1. Si(111), with one H on each top Si atom, etch step (*Si)GeH2F → *SiH + GeHF(g) (GeHF leaving), 1.15 nm² cell: ωB97M-V//r2SCAN+rVV10 with a CCSD(T) cluster correction (remark: r2SCAN+rVV10 missed its lab check on barriers; a higher saddle may lie on the way; other bonds change too; the products lie above the transition state; the saddle covers only a later part of the step) Ea 1.32 eV, overall barrier height with desorption, max(Ej − Ei) for state j after state i 1.50 eV